Calculated properties

At the HSE level, the (010) face of orthorhombic VGaO₃ in Cmcm (6.0 Å thick) (remark: not the ground state) shows an electron affinity of 3.12 eV.

At the optB88-vdW level, the (100) face of tetragonal In₄GaP₅ in I4̄ (18.3 Å thick) shows an electron affinity of 3.50 eV.

According to DFT-LDA, an ultrathin sheet of monoclinic ZrS₂I₂ in C2/m (4-layer) has an electron affinity of 4.91 eV.

At the HSE level, the (010) surface of MgHgZnS3 in Imm2 (8.0 Å film) shows an electron affinity of 3.84 eV.

At the HSE level, a sheet of ZrSn2PtSe8 in C2 (1 layer) shows an electron affinity of 4.91 eV.

At the GGA-PBEsol level, a (112̄0) thin film of barium fluorotitanate (thickness ≈ 7 Å, H substituted for the outermost F) shows an electron affinity of 3.81 eV.

According to vdW-DF-cx, the (001) face of tetragonal K₂HgSnSe₄ in I4̄2m (10.4 Å thick) has an electron affinity of 5.37 eV.

At the rVV10 level, an ultrathin sheet of monoclinic diindium pentatelluride in C2/m (1 layer thick) shows an electron affinity of 4.10 eV.